Computed values

the reaction AlH(N(CH3)3)* → Al(N(CH3)3)* + H* on Al-terminated Al3Ta(110) was studied in RPBE//rev-vdW-DF2 (remark: the saddle has no imaginary mode on a rigid slab), where its barrier height from the adsorbed reactant to the transition state equals 0.43 eV.